Simulation summary

Q: What does r²SCAN-D4//ωB97X-D3(BJ) give for the gas-phase ligand exchange Ti(N(CH3)2)2Cl2 + Si2H6 → TiH(N(CH3)2)2Cl + SiH3SiH2Cl (remark: not checked against measurements)?
A: The reaction enthalpy at 298 K is 116.3 kJ/mol.

Q: What does r²SCAN give for an O atom (bonded to 1 In and 2 Ga; 2.79 Å from the defect) at interstitial H (charge -1; as a hydroxyl; nearest metals Ga at 2.4 Å, In at 2.6 Å, Ga at 2.6 Å, Ga at 2.9 Å and In at 3.2 Å) in non-crystalline In-Ga oxide of metal composition In:Ga = 1:5 (remark: such values missed their lab check; a learned potential made the glass; metals trap two of the electrons, and in HSE06 such forms are almost never as stable as charge +1; includes a lasting rearrangement of the glass)?
A: The quadrupole coupling C_Q of ¹⁷O is 5.31 MHz and the field-gradient asymmetry η is 0.71.